First-principles data

CsK2I3 in P-3m1
functional: r²SCAN
formation enthalpy: -1.8 eV atom⁻¹

In5Sn in C2/m
functional: GGA-PBEsol
formation enthalpy: 0.0 eV atom⁻¹

Cd6Se4TeS in Cm
functional: MS2
remark: doubtful: it includes the strain energy of another functional's geometry
formation enthalpy: -0.5 eV atom⁻¹

Sc2TaNbGe2 in P-4m2
functional: HSE
formation enthalpy: -0.7 eV atom⁻¹

Pd3CuAg2O6 in P2/m
functional: SevenNet-0 (machine-learned potential)
formation enthalpy: -0.4 eV atom⁻¹

PtCuPTe2 in Cmc21
functional: HSE
formation enthalpy: -0.3 eV atom⁻¹

MgPd5As in P4/mmm
functional: AM05
formation enthalpy: -0.5 eV atom⁻¹

Ba3MgZn2Cu6 in C2/m
functional: HSE
remark: doubtful: it includes the strain energy of another functional's geometry
formation enthalpy: -0.1 eV atom⁻¹

In2Te3 in I41md
functional: MS-B86bl
formation enthalpy: -0.3 eV atom⁻¹
measured: In2Te3 (F-43m): formation enthalpy = -45.8 kcal/mol (298 K)

BaPtGa in P-6m2
functional: rSCAN
remark: doubtful: it includes the strain energy of another functional's geometry
formation enthalpy: -0.8 eV atom⁻¹

CuSc2AsS2 in I-4m2
functional: HSE
formation enthalpy: -1.3 eV atom⁻¹

Li3VS2Se2 in Cmm2
functional: GGA-PBEsol
formation enthalpy: -1.0 eV atom⁻¹